Calculated properties

CaVO3, slab cut parallel to the (100) plane, t ≈ 8 Å, outermost O atoms replaced with Se by r²SCAN => largest on-site spin moment 1.416 μ_B
PaRu2In (No. 139), indium-site tin (SnIn), -0.8% equibiaxial strain parallel to (001), Sn doping level 12.5% by GGA-PBEsol (remark: doubtful: the average over energy may be far from the value at the Fermi level itself, and can even change the other way) => density of states within about 0.4 eV of the Fermi energy 1.083 states/eV per atom
Rh3In (No. 139), (100) facet, 3.9-Å-thick slab by HSE => calculated band gap 0.00 eV
Zr2Ta4Mo2Si3Ge (No. 5) by MS-PBEl => density of states within about 0.4 eV of the Fermi energy 0.663 states/eV per atom
Rh3Ni (No. 221), (111) facet, 8.6-Å-thick slab by LDA => density of states within about 0.2 eV of the Fermi energy 1.898 states/eV per atom, spin polarization near E_F 1.01 %, largest on-site spin moment 0.634 μ_B
CaPtPdAl2 (No. 129) by LDA => density of states within about 0.4 eV of the Fermi energy 0.490 states/eV per atom
WCoNi2Si5 (No. 156), (11-20) facet, 7.5-Å-thick slab by vdW-DF-cx (remark: doubtful: it includes the strain energy of another functional's geometry) => specific surface energy 2.26 J/m2
FePS (No. 14), iron-site osmium (OsFe), 1-in-12 replacement by HSE (remark: doubtful: the cell isn't fully relaxed) => calculated largest gap near E_F 1.423 eV, calculated HOMO-LUMO gap 1.423 eV [lab value: undoped FePS (arsenopyrite type, P21/c): band gap 0.25 eV (ceramic, thermal gap, from resistivity above 500 K, resistivity vs temperature)]
NiSnBi, slab cut parallel to the (11-20) plane, thickness: approx. 8 Å, indexing: ordered cell, substitution: In for outermost Sn by GGA-PBEsol => density of states within about 0.2 eV of the Fermi energy 0.685 states/eV per atom
MoVPt2Se8 (No. 3) by r2SCAN+rVV10 (remark: doubtful) => magnetic moment per atom 0.08 μB/atom
TlCuBiCl6 (No. 5), (100) facet, 13.8-Å-thick slab by GGA-PBEsol => specific surface energy 0.16 J/m2
Hf2PdNi3Al2 (No. 156), (11-20) facet, 8.2-Å-thick slab by GGA-PBEsol => specific surface energy 2.18 J/m2